Simulation summary

Q: What does SevenNet-0 (machine-learned potential) give for Nb3Pd (Pm-3n)?
A: The longitudinal acoustic velocity (polycrystalline average) is 5.233 km/s, the polycrystalline transverse sound velocity is 2.100 km/s and the θ_D^el is 271.7 K.

Q: What does r²SCAN give for Zr2Co3NiSi4 (C222)?
A: The longitudinal acoustic velocity (polycrystalline average) is 7.183 km/s, the polycrystalline transverse sound velocity is 4.161 km/s and the θ_D^el is 579.1 K.

Q: What does SevenNet-0 (machine-learned potential) give for Ti6Tl2O (Fm-3m)?
A: The longitudinal acoustic velocity (polycrystalline average) is 4.754 km/s, the polycrystalline transverse sound velocity is 1.939 km/s and the θ_D^el is 255.9 K.

Q: What does GGA-PBEsol give for Ni6Cu2Zn (Fmmm)?
A: The longitudinal acoustic velocity (polycrystalline average) is 5.785 km/s, the polycrystalline transverse sound velocity is 2.990 km/s and the θ_D^el is 450.9 K.